compound & symmetry & case & functional & remark & result & experimental value \\
\hline
Co$_5$CuTi$_6$ & Cmmm & cell parameters taken from Co$_5$CuAl$_6$ & GGA-PBEsol & - & bulk elastic modulus 286 GPa & - \\
YIr$_2$GeP & I4mm & - & r²SCAN & - & E$_{form}$ -0.93 eV/atom & - \\
TiNi$_2$ & Immm & - & BEEF-vdW & - & E$_{form}$ -0.40 eV/atom & - \\
V$_2$Ru & P$\bar{3}$m1 & - & SOGGA11 & without LO-TO splitting & highest Γ-point phonon frequency 285 cm-1 & - \\
Mg$_2$ZnSnO$_4$ & C2/m & - & GGA-PBEsol & doubtful: it relaxed to a cell whose proportions differ from the given one's by over 8% & mean atomic volume 11.2 Å^3/atom & - \\
CrNi$_2$Al$_3$ & P4/mmm & (001) biaxial strain, ε = -1% & GGA-PBEsol & not the ground state & mean atomic volume 12.2 Å^3/atom & - \\
WMo4Ni & P3m1 & - & BEEF-vdW & doubtful: it includes the strain energy of another functional's geometry & E$_{form}$ 0.37 eV/atom & - \\
praseodymium oxyselenide & P$\bar{3}$m1 & - & WC & - & mean density of states in a window of roughly ±0.2 eV centred on E$_F$ 3.375 states/eV per atom; near-E$_F$ spin polarization 100 %; largest local spin magnetic moment μ$_{spin}$ 1.908 μ_B & - \\
Rb$_3$TaS$_4$ & I$\bar{4}$3m & cell parameters taken from Rb$_3$TaSe$_4$ & HSE03 & - & computed band gap 3.35 eV & - \\
Ba$_2$FePtO$_6$ & Fm$\bar{3}$m & - & GGA-PBEsol & - & net magnetization 0.53 μB per atom & - \\
CIN & R3m & - & SevenNet-0+D3(BJ) (machine-learned potential) & - & bulk elastic modulus 14 GPa & - \\
AlAu3O6 & C2/m & +1% uniaxial strain along [010] & DD-r²SCANH & - & computed direct band gap 2.627 eV & - \\
Y$_5$Ga$_4$ & C2/m & - & GGA-PBEsol & - & mean atomic volume 23.9 Å^3/atom & - \\
Cd$_7$Se$_3$Te$_4$ & R3m & - & MACE-MPA-0 (machine-learned potential) & without LO-TO splitting & highest Γ-point phonon frequency 176 cm-1 & - \\
GaBN$_2$ & Aem2 & cell parameters taken from AlBN$_2$ & LDA & doubtful & hole effective mass m$_h$* harmonically averaged over directions 1.093 mₑ & - \\
MgHg2ZnTe4 & P-4m2 & - & GGA-PBEsol & - & mean atomic volume 32.4 Å^3/atom & - \\
C$_7$H$_5$NO$_5$ & P$\bar{1}$ & - & r²SCAN+D3(BJ)-ATM & - & average electron effective mass 3.54 mₑ & - \\
Ta3Sc2S6 & R32 & - & r²SCAN & - & E$_{form}$ -1.41 eV/atom & - \\
Ti$_5$Se$_3$S & Cm & - & GGA-PBEsol & - & E$_{form}$ -1.21 eV/atom & - \\
NiFe & Pm$\bar{3}$m & - & r²SCAN & - & mean density of states in a window of roughly ±0.2 eV centred on E$_F$ 1.280 states/eV per atom; Fermi-surface average of v$_F$ 3.169 10⁵ m/s; near-E$_F$ spin polarization -77.66 %; largest local spin magnetic moment μ$_{spin}$ 3.082 μ_B & Fe0.5Ni0.5 (alloy, Fm-3m): ordered moment 2.6 μB (for Fe, neutron diffraction and magnetometry) \\
87R-silicon carbide & R3m & - & SG4 & - & E$_{form}$ -0.28 eV/atom & SiC (phase not stated): formation enthalpy -65.3 kJ/mol (298 K) \\
Ba$_4$As$_2$S & Fd$\bar{3}$m & - & r²SCAN-L & - & E$_{form}$ -1.49 eV/atom & - \\
Cd6S2Se3Te & Cm & +1.6% biaxial strain in the (001) plane, other dimensions held & GW (G0W0 from r²SCAN) & - & computed band gap 1.25 eV & - \\
MoIr & Pnma & uniaxial strain ε = -3% along [001] & r²SCAN & - & cell length a 9.707 Å; cell parameter along the b axis 4.464 Å; c-axis lattice parameter 5.401 Å; theoretical density 16.36 g/cm3; mean nearest-neighbor separation 2.687 Å; d$_{min}$(Ir–first shell) 2.674 Å & - \\